Simulation summary

ZnSnO3 [R3c] by DFT-LDA -> calculated band-gap energy 0.99 eV [observed: band gap = 3.4 eV]
chalcopyrite MgSiN₂ [I4̄2d] by DFT (PBEsol) -> atomic volume 10.6 Å3/atom